First-principles data

According to PBEsol on r2SCAN+rVV10 geometries, perovskite BaTiO$_3$ with 4 Ba replaced by Sr and 4 Ti by Zr in a supercell of 8 formula units (one quasi-random cell, stress-free, space group P1, pseudocubic axes a ≤ b ≤ c) (remark: this method missed its lab check) has an optical permittivity along a of 5.30, an optical permittivity along b of 5.27 and an optical permittivity along c of 5.23.
According to RPBE//r2SCAN+rVV10, the reaction Pb(Me2amd)2* → Pb vacancy + Pb(Me2amd)2(g) (Me2amd = N,N'-dimethylacetamidinate) at a top Pb atom (originally bonded to 7 F) on (111) crystal plane of beta-phase PbF$_2$, as a surface (1.35 nm² cell) (remark: not checked against measurements; may include a rearrangement of the surface; the vacancy's form may be peculiar to r2SCAN+rVV10) has a desorption energy of the etch product of -0.07 eV.
At the LAK on r2SCAN geometries level, an O atom (bonded to 1 In and 3 Ga; 2.48 Å from the defect) at an O vacancy holding one H (charge -1; as H on metal; the missing O was bonded to 1 In, 1 Ga and 2 Zn; nearest metals Zn at 1.9 Å, Zn at 2.0 Å, Ga at 2.2 Å, In at 2.2 Å and Ga at 3.4 Å) in amorphous multicomponent oxide with In, Ga and Zn cations in a mole ratio of 1:4:1 (remark: such values missed their lab check; a learned potential made the glass; metals trap two of the electrons, and in HSE06 such forms are almost never as stable as charge +1; includes a lasting rearrangement of the glass) shows a quadrupole coupling C_Q of ¹⁷O of 4.02 MHz.
At the r2SCAN+rVV10 level, the band of the rock of CH3 bonded to C (2 modes per cell) at the reacting site before the step Et* → CH2=CH2* + H* (earlier: Et is adsorbed alone) on clean Ru(0001) (1.0 nm² cell) (remark: not checked against measurements) shows an infrared intensity (per cell, field normal to the surface) of 0.8 km/mol.
At the rev-vdW-DF2 level, the surface reaction CH$_3$CH$_2$NH$_2$_ads → CH$_2$CH$_2$NH$_2$_ads + H_ads on CoSi$_2$(110), Co/Si termination shows a C-H distance in the transition state (breaking bond) of 1.56 Å, a magnitude of the transition state's imaginary frequency (rigid slab) of 898 cm-1, a net Bader charge on the adsorbate in the transition state of -0.26 e and a zero-point correction to the forward barrier of -0.14 eV.
At the PBEsol level, the band of the Mo-Cl stretch of Cl bonded to Mo (one mode per cell) at the reacting site after the step MoO2Cl2 → MoO2Cl* + Cl* on p(2×2) buckled-dimer reconstruction of clean Ge(100) (1.3 nm² cell) (remark: not checked against measurements; the product may have lower forms; rough, from few k-points) shows an infrared intensity (per cell, summed over both in-plane directions) of 74 km/mol.
According to r2SCAN-D4//ωB97X-D3(BJ), the gas-phase dissociative electron attachment e⁻ + Ru(vtms)(CO)4 → Ru(vtms)(CO)3⁻ (rearranged) + CO (vtms: vinyltrimethylsilane) (remark: not checked against measurements) has a thermochemical threshold energy at 0 K of -0.50 eV.
According to ωB97M-V//r2SCAN+rVV10, the reaction Sn* + 4 F* + 3 C2H6(g) → Sn vacancy + SnF(C2H5)3(g) + 3 HF(g) at a top Sn atom (originally bonded to 5 O and 1 F) on rutile SnO$_2$(110) fluorinated to a coverage of 9.3 F atoms/nm² (1.29 nm² cell) (remark: r2SCAN+rVV10 missed its lab check on which materials etch; sensitive to the slab's thickness) has an overall reaction energy per atom removed of 7.95 eV.
At the r2SCAN+rVV10 level, a loss peak (mostly the O-H stretch of OH bonded to Ga) in the infrared difference spectrum (after less before, reacting groups only, field normal to the surface, 20 cm-1 line width) of the step O-HfCl3* + H2O → O-HfCl2(OH)* + HCl (earlier: HfCl4 binds at O-H and loses Cl as HCl) on InGaZnO$_4$ (amorphous, surface OH: 6.9 nm⁻²) (1.2 nm² cell) (remark: such values missed their lab check in r2SCAN+rVV10; one small patch, and a learned potential made the glass; other bonds also changed, which the equation doesn't show; the product may have lower forms) shows a harmonic wavenumber of 3798 cm-1.
According to HISS, a V_O centre in the near-interface region of the SiO$_2$/4H-SiC(1-100) system (0.4 Å into the amorphous SiO2 from interface 1, at a site bonded to 2 Si) (remark: one site in one model; its rebonding leaves an atom further out short of a bond; involves a charge that breaks a bond of the interface's own; the same calculation in HSE06 missed its lab check) has a transition level above valence band of 4H-SiC (0/-1) of 2.94 eV.
At the LAK on r2SCAN geometries level, an O atom (bonded to 1 In and 2 Ga; 2.79 Å from the defect) at interstitial H (charge -1; as a hydroxyl; nearest metals Ga at 2.4 Å, In at 2.7 Å, In at 2.8 Å, Ga at 2.8 Å and In at 3.0 Å) in amorphous indium-gallium oxide (2:1 In:Ga) (remark: such values missed their lab check; a learned potential made the glass; it may ionize in a larger cell; metals trap two of the electrons, and in HSE06 such forms are almost never as stable as charge +1; the sign means little, as η is near 1) shows a quadrupole coupling C_Q of ¹⁷O of 4.12 MHz.
According to r2SCAN, a Zn atom (bonded to 4 O; 2.20 Å from the defect) at an O vacancy (charge +2; the missing O was bonded to 1 In, 2 Ga and 1 Zn; nearest metals Zn at 2.2 Å, Ga at 2.3 Å, Ga at 2.4 Å, In at 2.5 Å and Zn at 3.4 Å) in amorphous multicomponent oxide with In, Ga and Zn cations in a mole ratio of 3:1:2 (remark: not checked against measurements; a learned potential made the glass; without the cell's charged background, about 0.2 eV higher per unit of positive charge; with the core hole its sign may differ) has an initial-state Zn 1s binding-energy shift (relative to its element's mean in the defect-free film) of 0.47 eV and an initial-state Zn 1s binding-energy shift (relative to the same atom without the defect) of 0.32 eV.
According to r2SCAN on HSE06 geometries, a vacant Ga site paired with As-site Se in cubic gallium arsenide (charge -1, spin 1/2, about Cs symmetry) (remark: probably depends on the cell's size) has a net spin on all the As atoms of 0.85 electrons, a net spin on all the Ga atoms of 0.15 electrons and a net spin on all the Se atoms of 0.01 electrons.
At the r2SCAN+rVV10 level, the reaction Hf(CH3)2* + F* + CH4(g) → Hf(CH3)3* + HF(g) at a top Hf atom (originally bonded to 6 F) on (-111) HfF$_4$ (1.78 nm² cell) (remark: not checked against measurements) shows a reaction energy of the ligand's uptake of 3.08 eV.
At the r2SCAN level, an O atom (bonded to 2 In and 2 Zn; 3.53 Å from the defect) at an O vacancy holding one H (charge +1; as H on metal; the missing O was bonded to 4 In; nearest metals In at 2.1 Å, In at 2.2 Å, In at 2.4 Å, In at 2.8 Å and Zn at 3.7 Å) in amorphous In-Zn oxide (In:Zn = 2:1) (remark: not checked against measurements; a learned potential made the glass; the structure isn't a minimum in HSE06; without the cell's charged background, about 0.2 eV higher per unit of positive charge; with the core hole its sign may differ) shows an initial-state O 1s binding-energy shift (relative to its element's mean in the defect-free film) of 0.18 eV and an initial-state O 1s binding-energy shift (relative to the same atom without the defect) of -0.05 eV.
According to HSE06 on r2SCAN+rVV10 geometries, wurtzite-type GaN with beryllium substituted on 4.17% and silicon on 4.17% of the cation sites (stress-free, one quasi-random Ga44Be2Si2N48 cell, uniform polarization reversal through the layered hexagonal structure) has a calculated band gap (at the transition state) of 2.8 eV.